Calculations on the Pb solute atom at the (100) surface of cubic Cu (space group #225) (unreconstructed, with the step along [011], on the vicinal (9 -1 1) surface with terraces 11.4 Å wide, one Pb per 7.6 Å of step, with Pb attached to the step as an adatom) with PBEsol yield a height h above the ideal (unrelaxed) step edge of 0.34 Å, a lateral distance from the unrelaxed step edge (positive towards the lower terrace) of 2.60 Å and a shortest Pb-Cu interatomic distance of 2.72 Å.
Calculations on Cr(Si) in beta-Si3N4 (charge +1, spin 1/2, about Cs symmetry, nucleus: Si with 4 N at 1.72 to 1.76 Å, 3.04 Å from the atom with the most spin, mean of 3 alike) with PBEsol on HSE06 geometries (remark: the isotropic part lacks core polarization) yield an A_iso(²⁹Si) of -25.4 MHz and a silicon-29 dipolar hyperfine coupling constant (A∥ − A_iso)/2 of -1.83 MHz.
With r²SCAN+rVV10, we obtain for the band of the symmetric Ge-H stretch of GeH3 bonded to Si (one mode per cell) at the reacting site after the step GeH4(g) → GeH3* + H* (at an adatom and the nearest rest atom (bare Si and bare Si)) on clean Si(111)-2×2 with adatoms (1.5 nm² cell) (remark: the product may have lower forms) a wave number (harmonic) of 2123 cm⁻¹, an anharmonicity-corrected wavenumber (Morse model) of 2045 cm⁻¹ and a harmonic band position after H → D exchange of 1505 cm⁻¹.
With r²SCAN+rVV10, we obtain for In single atom on pristine GaS monolayer, free-standing (at the transition state for passing through) an E_def of the sheet of 3.89 eV.
Calculations on atomic Sc adsorbed on Al/Sc-terminated Al3Sc(111) precovered with 13.8 Al per nm² (1.16 nm² cell) with rev-vdW-DF2 (remark: this method missed its lab check on clean surfaces) yield a formation energy against Sc(s) of 0.71 eV and a coverage-induced change in adsorption energy from the clean surface (positive if weaker) of 0.28 eV.
With r²SCAN-D4//ωB97X-D3(BJ), we obtain for gas-phase negative ion formation via e⁻ + C4F10 → CF3CFCF2CF3⁻ + F (parent molecule: decafluorobutane) (remark: not checked against measurements) a thermodynamic threshold (T = 0 K) of 2.28 eV.
Calculations on the gas-phase dissociation InHMeCl⁺ → InHMe⁺ + Cl with ωB97M-V//ωB97X-D3(BJ) (remark: not checked against measurements) yield a dissociation energy D_0 of 1.20 eV.
Calculations on a substrate-free HfO2 film with a thickness of 8 cation layers, cut parallel to the (101) plane of the polar Pca21 crystal (polar axis c, with 3 NH3 taken up on each face per 36 Å² cell) with r²SCAN+rVV10 (remark: not checked against measurements; it may have no barrier to the lower form; only metastable) yield an average Bader charge of O_3c on the P+ surface of -1.31 e, a ⟨d(M–OH)⟩ for μ_2-OH on the P+ face of 2.16 Å and a mean Bader charge of μ_2-OH on the face at the positive end of the polarization of -0.72 e.
Calculations on the gas-phase dissociative ionization e⁻ + TaCl4(OiPr) → TaCl3(OiPr) + Cl⁺ + 2 e⁻ with ωB97M-V//ωB97X-D3(BJ) (remark: not checked against measurements) yield a thermodynamic threshold (T = 0 K) of 16.83 eV.
With RPBE//rev-vdW-DF2, we obtain for dissociation of adsorbed AlH3Br into AlH2Br* and H* on Al-terminated Al3Ti(110) (remark: this method puts whole depositions too far uphill) a reaction energy at infinite separation of the adsorbed species of -0.12 eV.
With transition-state theory with Eckart tunneling on ωB97M-V//ωB97X-D3(BJ), we obtain for the gas-phase reaction Mo(MeCp)(CO)(NO) + Si(OH)(NH2)3 → MoH(OSi(NH2)3)(MeCp)(CO)(NO) (second reactant: a molecular model of a silanol on nitride; surface modeled: silicon nitride) (remark: not checked against measurements; overstated, as the saddle lies below the reactants) a log10(k_∞/k_coll) at 100 °C of -4.8, a log10(k_∞/k_coll) at 200 °C of -5.3, a log10(k_∞/k_coll) at 300 °C of -5.6 and a log10(k_∞/k_coll) at 400 °C of -5.8.
Calculations on orthorhombic ScSi (space group #63) (0.2 at.% excess Sc) with PBEsol + transition-state theory with r²SCAN vibrations (remark: the same calculation in r2SCAN missed its lab check on diffusion in compounds; a lower path may exist) yield a diffusion activation energy Q of Si in the c direction at 300 °C (net atomic transport, not tracer) of 1.13 eV, a base-10 logarithm of the net-transport diffusion coefficient of silicon along [001], as distinct from its tracer value, in cm²/s at 100 °C of -18.1, a base-10 logarithm of the net-transport diffusion coefficient of silicon along [001], as distinct from its tracer value, in cm²/s at 300 °C of -12.8 and a base-10 logarithm of the net-transport diffusion coefficient of silicon along [001], as distinct from its tracer value, in cm²/s at 400 °C of -11.3.
Calculations on tetragonal (P42/nmc) Hf0.25Zr0.75O2 with Ge on 3.12% of the cation sites (stress-free, one quasi-random Zr24Hf7GeO64 cell) with r²SCAN+rVV10 (remark: not checked against measurements) yield a mean optical dielectric constant of 5.00.
With PBEsol, we obtain for wurtzite AlN with Zn on 8.33% of the cation sites and Ti on 8.33% of the cation sites ((0001) film at -2% biaxial strain, one quasi-random Al40Zn4Ti4N48 cell) (remark: not checked against measurements) an a lattice parameter of 3.082 Å and a c-axis length of 5.065 Å.
Calculations on one Zn atom on free-standing monolayer 1H-TaS2 with two S vacancies, one in each face and as close as they can be (where it lands, in a periodic sheet of 46 atoms) with rev-vdW-DF2 yield an adatom-side work function of 5.68 eV.
Calculations on an O atom (bonded to 2 In and 2 Ga; 2.77 Å from the defect) at an O vacancy holding one H (charge -1; as H on metal; the missing O was bonded to 2 Ga and 1 Zn; nearest metals Ga at 2.0 Å, Ga at 2.2 Å, In at 2.6 Å, Zn at 2.6 Å and Ga at 3.3 Å) in a-InGaZnO4 at a low density of 5.24 g/cm³ with LAK on r²SCAN geometries (remark: such values missed their lab check; a learned potential made the glass; it may ionize in a larger cell; metals trap two of the electrons, and in HSE06 such forms are almost never as stable as charge +1) yield a C_Q (e²qQ/h) of ¹⁷O of 2.21 MHz.
With r²SCAN, we obtain for Ru2P (space group Pnma) (r2SCAN structure, axes b < a < c) a v_F (Fermi-surface average) of 2.11 ×10⁵ m/s.
With HSE06 on r²SCAN geometries, we obtain for an H atom (neighbours Ga at 1.59 Å (which has 3 O), In at 2.19 Å (3 O); nearest O at 2.68 and 2.76 Å) at an O vacancy holding one H (charge -1; as H on metal; the missing O was bonded to 1 In, 1 Ga and 1 Zn; nearest metals Ga at 1.6 Å, In at 2.2 Å, Zn at 2.9 Å, In at 3.3 Å and In at 3.5 Å) in amorphous In-Ga-Zn oxide (In:Ga:Zn = 5:1:6) (remark: such values missed their lab check, which had only other elements; a learned potential made the glass; it may ionize in a larger cell; metals trap two of the electrons, and in HSE06 such forms are almost never as stable as charge +1) a ²H NMR quadrupolar coupling parameter C_Q of 0.073 MHz and an EFG asymmetry parameter η of 0.22.
Calculations on Zr on Al's site next to a vacancy of N in wurtzite AlN (space group P63mc) (in its lowest form at each charge) with r²SCAN (remark: not checked against measurements) yield a defect relaxation volume in charge state -1 at E_F = E_VBM of 7.4 Å3, a defect relaxation volume in charge state -1 at E_F = E_CBM of 0.7 Å3, a rate of change of the formation energy with equibiaxial tensile strain in (001), charge -1, Fermi level at the top of the valence band of -261 meV/%, a rate of change of the formation energy with uniaxial-stress tensile strain along [100], q = -1, Fermi energy at the valence band edge, lowest value over orientations of -126 meV/% and a strain coefficient of the formation energy (tension positive) for uniaxial loading along [100] with free lateral relaxation, most positive over orientations, charge -1, Fermi level at E_V of -77 meV/%.
With ωB97X-D3(BJ), we obtain for the bimolecular oxidative-addition reaction between MoCl4(g) and NH3(g) producing MoH(NH2)Cl4(g) (remark: a species has a lower, rearranged form) a ΔS_rxn at 298 K and 1 bar of -158.4 J/(mol K) and a ZPE contribution to the enthalpy of reaction of 2.7 kJ/mol.
Calculations on the gas-phase reaction CH3C(CH2)CCH → CH2C(CH2)CCH + H with a collision-limit estimate on ωB97M(2)//PBE0-D3(BJ) with Lindemann falloff (remark: not checked against measurements) yield a lg(k_upper / s⁻¹) at 300 °C, 100 Pa of N2 of -18.0.
With transition-state theory on r²SCAN+rVV10, we obtain for the reaction Ta(NMe2)5 → Ta(NMe2)4* + NMe2* (Ta(NMe2)5 = pentakis(dimethylamido)tantalum) at a full inhibitor layer of aniline (bound by aniline → C6H6N* + ½ H2; 1.9 per nm²) on bare (0001) face of ruthenium (1.57 nm² cell, gas at 10 Pa) (remark: not checked against measurements; a product has no bond to the surface, and might desorb; the product can fall back, so it assumes a further step that takes 1 s; with estimated vibrations) a log₁₀ of the net reaction rate per surface site (s⁻¹) at 150 °C, side reactions ignored of -15.7, a log₁₀ of the net reaction rate per surface site (s⁻¹) at 250 °C, side reactions ignored of -14.0 and a log₁₀ of the net reaction rate per surface site (s⁻¹) at 350 °C, side reactions ignored of -13.7.
With HISS, we obtain for In(Zr) in m-ZrO2 (net spin 2 μB at charge +1 and 1 μB at charge 0) (remark: the same atoms are lower as another defect) a mass-weighted lattice relaxation ΔQ between the +1 and 0 charge states of 2.82 amu^½ Å and a max. atomic displacement, +1/0 of 0.18 Å.
With scalar-relativistic PBE0, we obtain for a two-atom system of uncharged Be and Tl in free space (lowest electronic state found, relative to the separate atoms) (remark: not checked against measurements) a pair interaction energy at an interatomic distance of 0.45 Å of 739.9 eV, a pair interaction energy at an interatomic distance of 0.5 Å of 549.5 eV and a pair interaction energy at an interatomic distance of 0.6 Å of 323.0 eV.